Simulation summary

According to r2SCAN, Na2BaSr2Sn2 (space group R-3m) has a Ba 5p PDOS per atom integrated over occupied states of 6.0, a mean energy of the filled barium 5p states measured from the valence band edge of -14.35 eV, a Sn 5s PDOS per atom integrated over occupied states of 1.7, a mean energy of the filled tin 5s states measured from the valence band edge of -6.31 eV, a Sn 5p PDOS per atom integrated over occupied states of 4.4 and a mean energy of the filled tin 5p states measured from the valence band edge of -0.86 eV. At the r2SCAN+rVV10 level, C9H19NO7 (space group P1) shows a N 2p PDOS per atom integrated over occupied states of 2.6 and a mean energy of the filled nitrogen 2p states measured from the valence band edge of -5.78 eV. According to r2SCAN+rVV10, C10H14O4Pd (space group P21/c) has a Pd 4d PDOS per atom integrated over occupied states of 8.6, a mean energy of the filled palladium 4d states measured from the valence band edge of -1.74 eV, a H 1s PDOS per atom integrated over occupied states of 0.6, a mean energy of the filled hydrogen 1s states measured from the valence band edge of -5.48 eV, a C 2p PDOS per atom integrated over occupied states of 2.7 and a mean energy of the filled carbon 2p states measured from the valence band edge of -5.37 eV. According to r2SCAN, Lu2Co3Ga9 (space group Cmcm) has a Lu 5d PDOS per atom integrated over occupied states of 2.5, an E_F-referenced center of mass of the occupied Lu 5d partial DOS of -2.98 eV, a Lu 4f PDOS per atom integrated over occupied states of 14, an E_F-referenced center of mass of the occupied Lu 4f partial DOS of -4.93 eV, a Co 3d PDOS per atom integrated over occupied states of 8.0 and an E_F-referenced center of mass of the occupied Co 3d partial DOS of -1.50 eV. At the r2SCAN level, KRaBiO4 (space group I4mm) shows an O 2p PDOS per atom integrated over occupied states of 5.1 and a mean energy of the filled oxygen 2p states measured from the valence band edge of -1.27 eV. At the r2SCAN level, Gd2Ru3Ge5 (space group Ibam) shows a Ge 4s PDOS per atom integrated over occupied states of 1.3, an E_F-referenced center of mass of the occupied Ge 4s partial DOS of -9.17 eV, a Ge 4p PDOS per atom integrated over occupied states of 2.7 and an E_F-referenced center of mass of the occupied Ge 4p partial DOS of -3.66 eV. At the r2SCAN level, Ni4PdCu3 (space group P2/c) shows a Ni 3d PDOS per atom integrated over occupied states of 8.8, an E_F-referenced center of mass of the occupied Ni 3d partial DOS of -1.99 eV, a Pd 4d PDOS per atom integrated over occupied states of 9.4, an E_F-referenced center of mass of the occupied Pd 4d partial DOS of -3.47 eV, a Cu 3d PDOS per atom integrated over occupied states of 9.8 and an E_F-referenced center of mass of the occupied Cu 3d partial DOS of -2.86 eV. At the r2SCAN+U level, MgCrSF5 (space group P-1) shows a Cr 3d PDOS per atom integrated over occupied states of 4.0, a mean energy of the filled chromium 3d states measured from the valence band edge of -2.68 eV, a S 3p PDOS per atom integrated over occupied states of 3.7, a mean energy of the filled sulfur 3p states measured from the valence band edge of -3.47 eV, a F 2p PDOS per atom integrated over occupied states of 5.7 and a mean energy of the filled fluorine 2p states measured from the valence band edge of -4.22 eV.